[r²SCAN+rVV10] Cl on Se's site in free-standing monolayer 1T-ZrSe2 (remark: depends on the cell's size; a lower bound, as the guest's own compounds aren't counted; not checked against measurements): E_f (q = 0, Zr-rich, μ_Cl from Cl₂ gas) = -3.09 eV, E_f (q = 0, Se-rich, μ_Cl from Cl₂ gas) = -0.85 eV
[B2GP-PLYP-D3(BJ)//ωB97X-D3(BJ)] gas-phase dissociative ionization e⁻ + Ti(iPr)(OMe)3 → Ti(OMe)3 + iPr⁺ + 2 e⁻ (remark: not checked against measurements): thermochemical threshold Eth(0 K) = 9.55 eV
[HSE06-D3(BJ)//r²SCAN+rVV10] otherwise Cl-covered Si(001)-2×1, reaction PH2C(CH3)3(g) → PHC(CH3)3* + H* (dissociative adsorption) at the two atoms of one dimer (bare Si and bare Si), 2.36 nm² cell (remark: not checked against measurements): adsorption energy before reaction, E(adsorbed) − E(separated) = -2.27 eV, energy of the product relative to the separated reactants = -2.45 eV
[B2GP-PLYP-D3(BJ)//ωB97X-D3(BJ)] gas-phase dissociation InMeCl → InCl + CH3 (remark: not checked against measurements): bond dissociation energy at 0 K = 0.49 eV
[harmonic transition-state theory on optB88-vdW//rev-vdW-DF2] the reaction Mo((CH3)3CN)2(CH3NCH2)(N(CH3)2)* → Mo((CH3)3CN)2(N(CH3)2)* + CH3NCH2* on Mo(111) (remark: the same calculation in rev-vdW-DF2 missed its lab check on barriers; the barrier may be too low, as DFT didn't follow the whole path): log10 of the rate constant of the forward reaction in s⁻¹ at 200 °C = 10.7, log10 of the rate constant of the forward reaction in s⁻¹ at 300 °C = 11.0, log10 of the rate constant of the forward reaction in s⁻¹ at 400 °C = 11.2, log10 of the reverse rate constant in s⁻¹ at 300 °C, per site at unit coverages = -1.8
[transition-state theory on r²SCAN+rVV10] a-HfO₂ with a surface OH coverage of 6.7 per nm², reaction O-H* + HfCl4 → O-HfCl3* + HCl at a full inhibitor layer of bis(dimethylamino)dimethylsilane (bound by SiMe2(NMe2)2 + H* → SiC4H12N* + C2H7N; 1.7 per nm²), 1.19 nm² supercell, gas pressure 10 Pa (remark: not checked against measurements; one patch of a glass that a learned potential made; other bonds change too; with estimated vibrations): log10 of net reaction events per site per second at 150 °C, disregarding competing reactions = -4.2, log10 of net reaction events per site per second at 250 °C, disregarding competing reactions = -0.9, log10 of net reaction events per site per second at 350 °C, disregarding competing reactions = 1.3
[rev-vdW-DF2] H loss from adsorbed CH₃NH₂ to give CH₂NH₂* and H* on β-Mo₂N(001) with Mo/N termination (remark: this method missed its lab check): ETS − EIS, with the adsorbed reactant as initial state = 0.83 eV, apparent activation energy relative to the gas-phase reactant = -0.65 eV
[B3LYP-D4/C-PCM] the aqueous cleavage of the Si-F bond of Si(OSiH3)3-F (a cluster model of fluorinated SiO2) by water (helped by F⁻), 3 further explicit waters, etchant at 1 mol/L, associative path (remark: this method missed its lab check): increase in Gibbs energy at 25 °C across the pair of points setting the barrier in ωB97M-V = 38.0 kJ mol⁻¹